Computed values

* bare Pt(111) surface, surface Pt atom (bonded to 9 Pt, and to C of the adsorbate; 0.2 Å above the adsorbate-free surface's top heavy atom) beside intact adsorbed pyridine, coverage 0.94 × 10¹⁴ cm⁻²: PBEsol ΔSCF on r²SCAN+rVV10 geometries (remark: its lab check passed, but had no case like this) Pt 4f7/2 binding energy (referenced to the Fermi level, calibrated to one measured line) 71.23 eV, XPS chemical shift of Pt 4f7/2 from the substrate component 0.17 eV